Simulation summary

According to PBEsol ΔSCF on r2SCAN+rVV10 geometries, an F atom (bonded to B) of intact adsorbed BF3 on bare, unpassivated (-111) surface of the monoclinic polymorph of HfO2 (surface coverage 0.76 nm⁻²) (remark: not checked against measurements) has a ΔBE(F 1s) vs. F bonded to B in BF3(g) of -3.50 eV.